Computed values

## Ni$_{8}$AgAu$_{3}$ (P$\bar{6}$m2)
DFT (r2SCAN) results
magnetic moment: 0.4 Bohr magnetons per atom